Simulation summary

formula, symmetry, case, functional, result
BaLa2Zn2, Cmmm, on the lattice of BaCa2Zn2, HSE12s, lowest optical phonon frequency at Γ (imaginary shown as negative) 32.54 cm⁻¹
As1 Be1 Ge1 P1, I2_12_12_1, -, DFT-r2SCAN, lowest optical phonon frequency at Γ (imaginary shown as negative) 123.7 cm⁻¹; average κL at 300 K 45.87 W m⁻¹ K⁻¹; directionally averaged lattice thermal conductivity at 300 K without isotope scattering 51.10 W m⁻¹ K⁻¹
γ′-Pt3Al, -, "+1.6% biaxial strain in the (110) plane, other dimensions held", CHGNet 0.3.0 (machine-learned potential), lowest optical phonon frequency at Γ (imaginary shown as negative) 48.37 cm⁻¹
As1 Ge3 Nb1 Ta1, Cm, -, DFT-r2SCAN, lowest optical phonon frequency at Γ (imaginary shown as negative) 85.58 cm⁻¹